First-principles data

Task: estimate the rigid-ion Morse (force field) result for Ti2CaSr2O7 (space group I4mm) (uniaxial strain ∥ [001]: +1.5%, transverse dimensions constant).
Answer: energy relative to the unstrained cell 1.910 meV/atom and uniaxial stress, positive in tension 3.128 GPa

Q: What does GGA-PBE give for TaGaSr2O6 (space group I4/m) (-2% strain applied along the [001] axis)?
A: The energy relative to the unstrained cell is 3.147 meV/atom and the uniaxial stress, positive in tension is -4.163 GPa.

Task: estimate the PET-MAD-S 1.6 (machine-learned potential) result for a sheet of ZrTiSe2Te2 (+0.75% biaxial strain in its plane).
Answer: energy relative to the unstrained cell 1.006 meV/atom and mean in-plane stress, positive in tension 0.512 N/m

Q: What does GGA-PBEsol give for Sn7Si (space group P3m1) (ε_biax = +0.75% in the (0001) plane)?
A: The energy relative to the unstrained cell is 1.024 meV/atom and the mean in-plane stress, positive in tension is 0.662 GPa.